Calculated properties

Compound & System & Theory & Remark & Vertical (-3 → -4) level relative to the valence band maximum of 4H-SiC [eV] & Relaxation energy after the vertical transition from charge -3 to -4 [eV] & Vertical (-4 → -3) level relative to the valence band maximum of 4H-SiC [eV] & Relaxation energy after the vertical transition from charge -4 to -3 [eV] & Mass-weighted atomic displacement on charge capture or emission, ΔQ (-3/-4) [amu^½ Å] \\
\hline
V_Si near the interface of SiO2 on polar 4H-SiC surfaces (interface model 4) & 6.4 Å from the SiO2/4H-SiC(000-1) interface (C face, interface 2), on the SiC side, site bonded to 4 C & HSE06 & one site in one model; one charge is only metastable; this method missed its lab check & 3.71 & 0.43 & 2.89 & 0.39 & 1.0 \\